a fit to the RPA's screening (on r2SCAN's bands) run on InGa2As3 (Cc) finished: inverse range of the screening = 1.18 Å⁻¹
r2SCAN+DMFT at 600 K with a fixed double counting run on Fe5Ga3 (#139) finished: resistivity's change with a tenth of the assumed scattering rate = 8 %, paramagnet's power factor at 600 K by DMFT = 0.3 μW/(cm K²), paramagnet's electronic thermal conductivity at 600 K by DMFT = 9.8 W/(m K)
HSE06 run on AgHfF6 (#12) finished: calculated band gap = 2.89 eV
r2SCAN+rVV10 run on YScO3 (Pnma) finished: density = 4.97 g/cm³, energy above competing phases = 3 meV/atom, cohesive energy = 7.34 eV/atom; vs measured: density 4.931 g/cm³ (perovskite, from unit-cell volume)
the bands' velocities (r2SCAN, with PBEsol's spin-orbit correction) run on LuSn2 (Cmcm) finished: plasma energy in r2SCAN, with any correction for spin-orbit coupling = 5.27 eV
r2SCAN+rVV10 run on CaY3In4 (#166) finished: volume = 26.4 Å³/atom
HSE06 run on K2VTe3O12 (R-3m) finished: calculated least direct gap = 2.58 eV, calculated band gap with spin-orbit coupling = 2.42 eV
r2SCAN+U+rVV10 run on Mg2VCl6 (#12) finished: share of the heat-carrying phonons' scattering that is by four-phonon collisions at 300 K by the Boltzmann equation in r2SCAN+U = 9.0 %, free path beyond which half of the heat is carried at 300 K by the Boltzmann equation in r2SCAN+U = 19.5 nm